Compound; Case; Functional; Remark; Product O-H bond length (new bond) [angstrom]
OH-terminated amorphous SiO2 (4.1 OH nm⁻²); "etch step (*O)Si(OH)3 + H3PO4(g) → *OH + Si(OH)3(OPO(OH)2)(g) (H3PO4 breaking the last Si-O back bond; once the site has reacted with 2 H2O), initial d(Si-O) = 1.61, 1.61, 1.63, 1.65 Å at the reacting Si, 1.63 Å bond broken, cell area 1.45 nm²"; r2SCAN+rVV10; "one patch of a glass that a learned potential made; one site of one small amorphous model; the surface is metastable, as it has a lower form"; 0.98